Task: estimate the hybrid DFT (HSE06) result for O in an interstitial position (O_i) in wurtzite gallium mononitride (space group P63mc, no. 186) (charge -1, spin 1/2, about Cs symmetry, nucleus: Ga with 4 N at 1.83 to 1.97 Å, 1.83 Å from the atom with the most spin) (remark: this charge is never the stable one; the isotropic part lacks core polarization).
Answer: isotropic ⁶⁹Ga hyperfine coupling a -91.3 MHz and axial ⁶⁹Ga hyperfine coupling b (A∥ = a + 2b) 3.76 MHz

Q: What does hybrid DFT (HSE06) give for C in an interstitial position (C_i) in β-gallium sesquioxide (space group C2/m, no. 12) (charge +3, spin 1/2, about Cs symmetry, nucleus: Ga with 6 O at 1.92 to 2.10 Å, 4.59 Å from the atom with the most spin) (remark: this charge is never the stable one; the isotropic part lacks core polarization)?
A: The isotropic ⁶⁹Ga hyperfine coupling a is 20.8 MHz and the axial ⁶⁹Ga hyperfine coupling b (A∥ = a + 2b) is 1.01 MHz.